According to r²SCAN, monoclinic Al$_2$GaSc$_3$N$_6$ in Cm has a hole conductivity effective mass (directional harmonic mean) of 1.545 m_e.
According to HSE, orthorhombic TiGeSi$_2$O$_8$ in Immm (+1% biaxial strain in the (100) plane) has a computed bandgap of 3.45 eV.
At the GGA-PBEsol level, Cu3In2GaSe6 in P-4m2 shows a computed bandgap of 0.00 eV.
According to DFT-LDA, α-quartz silica has a K$_0$ of 49 GPa. Experiment gives it a bulk modulus of 36 GPa (quartz, 298 K).
At the SevenNet-l3i5 (machine-learned potential) level, Pb2Hf2N3F3 in Pmmm shows an enthalpy of formation of -1.59 eV atom⁻¹.
At the r²SCAN level, cubic sodium hydride (NaH) in Fm$\bar{3}$m (+1% biaxial strain in the (001) plane) shows a computed minimum direct energy gap of 5.229 eV.
At the r²SCAN level, trigonal InAg in P3m1 (+1.6% biaxial strain in the (0001) plane) shows an a-axis lattice constant of 3.271 Å, a c-axis lattice parameter of 18.40 Å, a theoretical density of 8.678 g/cc, a mean nearest-neighbour distance of 2.926 Å, a shortest In nearest-neighbour distance of 2.944 Å and a longest In–neighbour distance in the first coordination sphere of 3.271 Å.
At the SevenNet-l3i5 (machine-learned potential) level, CsCl-type LiAg in Pm-3m shows a C$_{11}$ of 23.70 GPa, a C$_{12}$ of 38.22 GPa and a C$_{44}$ of 19.03 GPa.
At the PBE+U level, rhombohedral RhNiPb$_3$O$_6$ in R$\bar{3}$c shows a largest atomic spin magnetic moment of 1.750 Bohr magnetons.
According to GGA-PBE, NiAs-type molybdenum mononitride (+4.5% biaxial strain in the (0001) plane) has a D(E) averaged from about 0.2 eV below to about 0.2 eV above E$_F$ of 0.520 states/eV per atom, a ⟨v$_F$⟩ of 6.150 10⁵ m/s, a ΔE vs. the undeformed cell of 72.66 meV per atom and an avg. in-plane stress (+ = tension) of 23.72 GPa.
At the DFT-LDA level, cubic FeTi in Pm$\bar{3}$m shows a ⟨v$_F$⟩ of 4.281 10⁵ m/s.
At the GGA-PBE level, trigonal GeSi$_5$ in P3m1 (at 3 GPa) shows a computed bandgap of 0.51 eV.